DFT results

We ran r²SCAN on an O atom (neighbours Ga at 1.86 Å (which has 5 O), Ga at 1.88 Å (4 O), Ga at 2.01 Å (4 O); 2.1 Å from the defect) at an O vacancy (charge +2; the missing O was bonded to 3 Ga; nearest metals Ga at 1.9 Å, Ga at 2.2 Å, Ga at 2.9 Å, Ga at 3.0 Å and Ga at 3.2 Å) in amorphous Ga2O3 (a-Ga2O3) (remark: not checked against measurements; a learned potential made the glass; includes a lasting rearrangement of the glass; without the cell's charged background, about 0.2 eV higher per unit of positive charge; with the core hole its sign may differ) and found that its initial-state ΔBE(O 1s) vs. the O mean in the defect-free film is 0.80 eV and its defect-induced initial-state shift in the O 1s binding energy of the same atom is 0.97 eV.